Calculated properties

hexagonal Pt5Cu [P-62m]
functional: SevenNet-l3i5 (machine-learned potential)
arithmetic mean of the Voigt and Reuss shear moduli: 49.57 GPa
Hill-averaged Young's modulus: 137.6 GPa
energy difference ΔE with respect to the Cmmm phase: 49.52 meV per atom
ν_VRH: 0.388
longitudinal sound velocity vl (polycrystalline): 3.791 km/s
transverse acoustic velocity vT in polycrystalline form: 1.619 km/s

RbAuTeSe2 [C2/c]
functional: OFR2
directionally averaged hole effective mass (harmonic mean): 0.592 mₑ